Crystal  Case  Theory  Remark  in-plane IR intensity per cell (x + y) [km/mol]
(101)-oriented alpha-cristobalite SiO2 with 4.9 Q3 Si-OH surface sites per nm²  band of the Si-O stretch of O bonded to Hf and Si (one mode per cell) at the reacting site before the step O-Hf(C5H5)(NMe2)(OH)* + H2O → O-Hf(C5H5)(OH)2* + HNMe2 (earlier: HfCp(NMe2)3 binds at O-H and loses NMe2 as HNMe2, then H2O replaces the grafted group's NMe2 with OH, releasing HNMe2), supercell cross-section 1.6 nm²  DFT (PBEsol)  not checked against measurements; rough, from few k-points  12